* BiLaO$_{3}$ (space group Pnma, orthorhombic): r²SCAN shifted to the HSE06 gap + spin-orbit coupling onset of direct absorption at 1 per μm 3.84 eV, calculated onset above band gap 0.35 eV, onset of direct absorption at 10 per μm 4.03 eV, direct absorption at 589 nm 0.00 per μm, efficiency of an ideal solar cell 0.5 μm thick by direct absorption 0.4 %
* Sc2InN (space group Cmcm): DFT (r2SCAN) electrons per atom (filled shells, Sc 3d) 1.7, band centre from the Fermi level (filled shells, Sc 3d) -2.51 eV, electrons per atom (filled shells, In 5s) 1.1, band centre from the Fermi level (filled shells, In 5s) -6.28 eV, electrons per atom (filled shells, In 5p) 2.4, band centre from the Fermi level (filled shells, In 5p) -2.97 eV
* YNi2Sn (space group Fm-3m): DFT (r2SCAN) states at Fermi level with spin-orbit coupling 0.71 per eV per atom
* GePZr$_{3}$ (space group Cmcm, orthorhombic): DFT (r2SCAN) field gradient Vzz (Ge) -5.21 ×10²¹ V/m², field gradient's asymmetry (Ge) 0.83, quadrupole coupling size (Ge) 24.7 MHz, highest NQR line (Ge) 3.87 MHz, field gradient Vzz (P) -1.80 ×10²¹ V/m², field gradient's asymmetry (P) 0.52
* Sr2(NO3)(OH)3 (space group P-62m): DFT (r2SCAN) shear modulus 20.9 GPa, Young's modulus 56.3 GPa, Poisson ratio 0.35, density 3.57 g/cm³, hydrostatic bulk modulus 60.8 GPa, universal anisotropy index 1.0
* Ga$_{3}$InRh$_{4}$ (space group I4/mmm, tetragonal): DFT (r2SCAN) plasma frequency 5.13 eV, rms Fermi velocity 6.53 ×10⁵ m/s, resistivity times mean free path 13.7 ×10⁻¹⁶ Ω m², lowest plasma frequency 4.60 eV, highest plasma frequency 6.04 eV, resistivity times mean free path along best axis 9.24 ×10⁻¹⁶ Ω m²
* CrOSe (space group C2/m, monoclinic): DFT (r2SCAN) hole mass (along b) 0.40 m_e, hole mass (at 9° from the normal to the bc plane) 0.79 m_e, hole mass (at 9° from c) 14 m_e
* Cu$_{3}$Ga$_{4}$ScY$_{2}$ (space group P-4m2, tetragonal): DFT (r2SCAN) nearest neighbours (Cu–Ga) 2.37 Å, nearest neighbours (Sc–Ga) 2.70 Å, nearest neighbours (Y–Cu) 3.06 Å
* CsTlAl2Cl8 (space group R-3): r²SCAN+rVV10 nearest neighbours (Al–Cl) 2.15 Å, nearest neighbours (Tl–Cl) 3.22 Å, nearest neighbours (Cs–Cl) 3.54 Å
* Br$_{6}$Cs$_{2}$LiTm (space group Fm-3m, cubic): r²SCAN+rVV10 electron density of states mass 3.0 m_e, effective density of conduction states at 300 K 1.3e+20 per cm³, distance to the next conduction band 0.00 eV, hole mass 1.6 m_e, hole density of states mass 6.2 m_e, effective density of valence states at 300 K 3.9e+20 per cm³
* Y8P3S4 (space group C2/m): DFT (r2SCAN) mean Bader charge (Y) 1.62 e, mean Bader charge (P) -2.10 e, mean Bader charge (S) -1.67 e
* 2H-CuInO2 (space group P63/mmc): DFT (r2SCAN) energy above hull 21 meV/atom, cohesive energy 4.32 eV/atom, density 6.39 g/cm³
* perovskite GdO$_{3}$Ti: r²SCAN+U mean Bader basin volume (Gd) 14.0 Å³, mean Bader basin volume (Ti) 7.8 Å³, mean Bader basin volume (O) 12.5 Å³
* MnRhS$_{4}$ (space group P2$_{1}$/c, monoclinic): DFT (r2SCAN) absorption of a small sphere in water (400 to 700 nm) 9.9 μm²/μm³, absorption of a small sphere in water (700 to 1350 nm) 2.4 μm²/μm³
* O$_{6}$Si$_{2}$SnZn (space group C2/c, monoclinic): DFT (r2SCAN) volume 13 Å³/atom
* K$_{3}$Na$_{2}$P$_{3}$Sn (space group Cmce, orthorhombic): r²SCAN+rVV10 mean electron mass 0.26 m_e
* AgCa$_{5}$Zn$_{2}$ (space group I4/mcm, tetragonal): DFT (r2SCAN) states at the Fermi level per eV per atom of its element (Ca 3d) 0.70, states at the Fermi level per eV per atom of its element (Ag 4d) 0.027, states at the Fermi level per eV per atom of its element (Zn 3d) 0.007
* La$_{3}$Se$_{4}$Sr (space group Cmmm, orthorhombic): r²SCAN+rVV10 reflectance (450 nm) 7 %, reflectance (550 nm) 23 %, reflectance (633 nm) 20 %, reflectance (650 nm) 20 %
* CuAg3Zn4 (space group P4/mmm): DFT (r2SCAN) resistivity times mean free path along worst axis 10.1 ×10⁻¹⁶ Ω m²
* CdMnI4 (space group C2/m): r²SCAN+U+rVV10 energy of formation -0.8 eV/atom
* Mg$_{3}$Rh$_{4}$V (space group P4/mmm, tetragonal): DFT (r2SCAN) energy of formation -0.5 eV/atom
* Cs$_{2}$InO$_{12}$Pu$_{3}$ (space group C2/m, monoclinic): r²SCAN+U mean Bader charge (Cs) 0.93 e, mean Bader charge (In) 2.05 e, mean Bader charge (Pu) 2.74 e, mean Bader charge (O) -1.01 e
* FeCr(PO4)2 (space group P21/m): r²SCAN+U distance to the next valence band of its spin 0.00 eV
* K$_{4}$O$_{5}$Se$_{2}$V$_{2}$ (space group C2/m, monoclinic): DFT (r2SCAN) mean Bader basin volume (K) 21.2 Å³, mean Bader basin volume (V) 8.6 Å³, mean Bader basin volume (O) 19.6 Å³, mean Bader basin volume (Se) 41.9 Å³
* Ca2PtH4 (space group Pmmn): DFT (r2SCAN) energy of formation -0.7 eV/atom
* AgFe$_{2}$Y$_{5}$ (space group I4/mcm, tetragonal): DFT (r2SCAN) volume 25 Å³/atom
* C$_{10}$H$_{11}$NO$_{4}$S (space group P-1, triclinic): r²SCAN+rVV10 mean electron mass 14.00 m_e
* Au$_{4}$TiZr (space group P4/mmm, tetragonal): DFT (r2SCAN) nearest neighbours (Au–Au) 2.79 Å, nearest neighbours (Ti–Au) 2.84 Å, nearest neighbours (Zr–Au) 2.90 Å
* Ni$_{2}$Rh$_{5}$Y$_{2}$Zn (space group P4/mbm, tetragonal): DFT (r2SCAN) permittivity at 633 nm (ε1) -12, permittivity at 633 nm (ε2) 22
* La2AgAu3Zn4 (space group P-4m2): DFT (r2SCAN) colour CIELAB (L*) 84, colour CIELAB (a*) -1, colour CIELAB (b*) 11, colour CIELAB (C*) 11
* Ca$_{6}$Cu$_{3}$N$_{5}$ (space group P4$_{2}$mc, tetragonal): DFT (r2SCAN) nearest neighbours (Cu–N) 1.81 Å, nearest neighbours (Ca–N) 2.30 Å
* Sc2Co (space group I4/mmm): DFT (r2SCAN) (remark: metallic, and in good metals electrons carry most of the heat) bulk over shear modulus 1.56, longitudinal sound speed 5.72 km/s, transverse sound speed 3.36 km/s, mean sound speed 3.72 km/s, Debye temperature 415 K, minimum lattice thermal conductivity 0.97 W/(m K)